Q: What does LAK give for magnesium orthogermanate (No. 74) (remark: doubtful: it includes the strain energy of another functional's geometry)?
A: The formation enthalpy is -2.62 eV/atom.

Task: estimate the HSE06 result for GdGa₂Sb (No. 123) (remark: doubtful: it includes the strain energy of another functional's geometry).
Answer: formation enthalpy -0.53 eV/atom